Computed values

Formula & Space group & System & Functional & Remark & Result \\
\hline
(10-10)-oriented InNi3 surface & P63/mmc & film thickness 13.7 Å & PBEsol & - & average distance from each atom to its closest neighbor 2.474 angstrom; separation of the film's two opposite outermost atomic planes 12.28 angstrom; shortest interatomic distance 2.342 angstrom \\
(100)-oriented CuY2Mg2 surface & Ibam & film thickness 12.7 Å & r2SCAN & - & average distance from each atom to its closest neighbor 2.839 angstrom; separation of the film's two opposite outermost atomic planes 11.57 angstrom; shortest interatomic distance 2.719 angstrom \\
Ta2TiGe6 & - & (001) thin film, t_film ≈ 14 Å, surface ∥ parent {0001}_hex, Mo replacing the outermost Ta & PBEsol & - & average distance from each atom to its closest neighbor 2.589 angstrom; thickness t measured between outermost atomic centres 11.47 angstrom; distance from a substituted site to the nearest host atom in the film 2.482 angstrom \\
Sc2PTe2 & R-3m & two-dimensional (2D) nanosheet, thickness of 3 layers & r²SCAN+D3(BJ) & - & average distance from each atom to its closest neighbor 2.754 angstrom; thickness t measured between outermost atomic centres 27.00 angstrom; average layer spacing d_avg 10.08 angstrom \\
(010)-oriented CdCu2GeSSe3 surface & Cm & film thickness 4.0 Å & HSE06 & - & average distance from each atom to its closest neighbor 2.299 angstrom; separation of the film's two opposite outermost atomic planes 3.881 angstrom; shortest interatomic distance 2.217 angstrom \\
(100)-oriented Pt2PuSi2 surface & P4/nmm & film thickness 4.2 Å & PBEsol & not the ground state & average distance from each atom to its closest neighbor 2.503 angstrom; separation of the film's two opposite outermost atomic planes 2.454 angstrom; shortest interatomic distance 2.370 angstrom \\
(11-20)-oriented AlHf2N surface & R-3m & film thickness 7.9 Å & r2SCAN & - & average distance from each atom to its closest neighbor 2.336 angstrom; separation of the film's two opposite outermost atomic planes 6.314 angstrom; shortest interatomic distance 2.099 angstrom \\
(100)-oriented NiPt2Fe3 surface & C2/m & film thickness 19.2 Å & PBEsol & - & average distance from each atom to its closest neighbor 2.527 angstrom; separation of the film's two opposite outermost atomic planes 16.98 angstrom; shortest interatomic distance 2.492 angstrom \\
Hf3ZrPd2 & P4mm & (110) surface, 6.9 Å film & r2SCAN & - & average distance from each atom to its closest neighbor 2.761 angstrom; separation of the film's two opposite outermost atomic planes 4.581 angstrom; shortest interatomic distance 2.702 angstrom \\
(0001)-oriented InRuMg2 surface & P63/mmc & film thickness 4.2 Å & r2SCAN & - & average distance from each atom to its closest neighbor 2.741 angstrom; separation of the film's two opposite outermost atomic planes 2.815 angstrom; shortest interatomic distance 2.668 angstrom \\
(100)-oriented YGe surface & Pnma & film thickness 7.9 Å & r2SCAN & - & average distance from each atom to its closest neighbor 2.779 angstrom; separation of the film's two opposite outermost atomic planes 6.373 angstrom; shortest interatomic distance 2.648 angstrom \\
(100)-oriented o-FeLuO3 surface & - & film thickness 11.0 Å & HSE06 & - & average distance from each atom to its closest neighbor 2.002 angstrom; separation of the film's two opposite outermost atomic planes 9.991 angstrom; shortest interatomic distance 1.878 angstrom \\